| formula | case | functional | remark | isotropic hyperfine parameter a for ⁴⁷Ti [MHz] | A_dip(⁴⁷Ti) (A∥ = A_iso + 2A_dip) [MHz] | ⁴⁷Ti quadrupolar coupling constant [MHz] | site spin magnetisation (Voronoi-cell integration) [electrons] |
|---|---|---|---|---|---|---|---|
| anatase TiO₂ | defect pair of a fluorine substitutional on oxygen and a nitrogen substitutional on oxygen, charge +1, spin 1/2, about Cs symmetry, nucleus: Ti with 4 O at 1.81 to 1.98 Å, 1 N at 2.05 Å and 1 F at 2.12 Å, 2.05 Å from the atom with the most spin | DD-PBE0 on HSE06 geometries | this charge is never the stable one | 4.74 | 0.48 | 30.0 | 0.009 |